DFT results

When the reaction O-H* + Mo(PhEt)2 → O-Mo(PhEt)(PhEt·H)* (Mo(PhEt)2 = bis(ethylbenzene)molybdenum) on a-HfO2 with a surface OH coverage of 6.7 per nm² (1.19 nm² surface unit cell, gas-phase pressure of 10 Pa) is calculated with transition-state theory on rev-vdW-DF2//r²SCAN+rVV10 (remark: this method missed its lab check on sticking probabilities; a lower path may exist; crowded by its periodic images; one patch of a glass that a learned potential made; the product can fall back, so it assumes a further step that takes 1 s), the log₁₀ of the net reaction rate per surface site (s⁻¹) at 150 °C, side reactions ignored is -8.5, the log₁₀ of the net reaction rate per surface site (s⁻¹) at 250 °C, side reactions ignored is -9.9, the log₁₀ of the net reaction rate per surface site (s⁻¹) at 350 °C, side reactions ignored is -10.8 and the log₁₀ of the net reaction rate per surface site (s⁻¹) at 450 °C, side reactions ignored is -11.5.